Simulation summary

## TiSi2O6 (C222)
PBEsol results
maximum first-shell Ti–neighbour separation r_max: 1.801 angstrom

## TiO2-B, +1.6% biaxial strain in the (001) plane
PBEsol results
maximum first-shell Ti–neighbour separation r_max: 2.136 angstrom
out-of-plane strain normal to (001): -1.155 %

## ordered Zr0.8Ti0.2N (C2/m), +1.5% biaxial strain in the (001) plane
PBE results
maximum first-shell Ti–neighbour separation r_max: 2.252 angstrom
out-of-plane strain normal to (001): -0.919 %

## ordered Zr0.25Ti1.75N (Amm2)
PBE results
maximum first-shell Ti–neighbour separation r_max: 2.130 angstrom